Computed values

At the rev-vdW-DF2 level, cyclo[C(CH3)(SiI2)CHCHCHCH]* on ZrSi2(021), Si termination, indexed with c < a < b (remark: some starts fell apart, so it may be short-lived) shows a longest intra-adsorbate Si-I bond length of 2.57 Å.